Computed values

At the a photovoltaic cell's simulation (drift-diffusion, with HSE06's gap and AMSET on r²SCAN's bands) level, MgCdGe2As4 in I-4 shows a monochromatic cell efficiency η at 520 nm of 26.8 %, a PV cell fill factor under monochromatic laser light at 520 nm of 80 %, a short-circuit current density J_sc normalized to laser irradiance at 520 nm of 419 mA/W and a Voc (520 nm laser) of 0.80 V. At the a photovoltaic cell's simulation (drift-diffusion, with HSE06's gap and AMSET on r²SCAN's bands) level, MgSiAsP in I2_12_12_1 shows a monochromatic cell efficiency η at 520 nm of 10.3 %, a PV cell fill factor under monochromatic laser light at 520 nm of 69 %, a short-circuit current density J_sc normalized to laser irradiance at 520 nm of 119 mA/W and a Voc (520 nm laser) of 1.24 V. At the a photovoltaic cell's simulation (drift-diffusion, with HSE06's gap and AMSET on r²SCAN's bands) level, ZnSiAsP in I2_12_12_1 shows a monochromatic cell efficiency η at 520 nm of 9.6 %, a PV cell fill factor under monochromatic laser light at 520 nm of 72 %, a short-circuit current density J_sc normalized to laser irradiance at 520 nm of 118 mA/W and a Voc (520 nm laser) of 1.14 V. According to a photovoltaic cell's simulation (drift-diffusion, with G0W0's gap and AMSET on r²SCAN's bands), BeCdSn2P4 in I-4 (light: 520, lifetime: 1, gap: G0W0, bands: semilocal) has a monochromatic cell efficiency η at 520 nm of 43.5 %, a Voc (520 nm laser) of 1.22 V, a short-circuit current density J_sc normalized to laser irradiance at 520 nm of 417 mA/W and a PV cell fill factor under monochromatic laser light at 520 nm of 85 %.